Computed values

We ran PET-OMat-S (machine-learned potential) on a (11-20)-oriented AuAg3 surface (space group R-3m) (8.8 Å film) and found that its surface energy σ is 0.84 J/m². When a (11-20)-oriented AlBN2 surface (space group R3m) (8.5 Å film) is calculated with DFT (r2SCAN), the surface energy σ is 1.34 J/m². When a (10-10)-oriented Mg3Zn2CdTe6 surface (space group P31m) (6.7 Å film) is calculated with DFT (r2SCAN), the surface energy σ is 0.32 J/m². When the (001) surface of MgSiO3 (magnesium metasilicate) (space group C2/m) (22.1 Å film) is calculated with rigid-ion Morse (force field), the surface energy σ is 1.59 J/m². We ran PET-OMAD-S (machine-learned potential) on a (100)-oriented CuSn4AuBi4 surface (space group C2) (9.9 Å film) and found that its surface energy σ is 0.44 J/m². We ran DFT-PBEsol on a (100)-oriented SrAgNiAs2 surface (space group I-4m2) (8.5 Å film) and found that its surface energy σ is 0.79 J/m². When a (10-10)-oriented CsRbCl2 surface (space group P-3m1) (12.0 Å film) is calculated with PET-OMAD-S (machine-learned potential), the surface energy σ is 0.15 J/m². We ran DFT-PBE on a (001)-oriented CrB-type niobium monoboride surface (space group Cmcm) (6.3 Å film) (remark: doubtful: it includes the strain energy of another functional's geometry) and found that its surface energy σ is 3.20 J/m².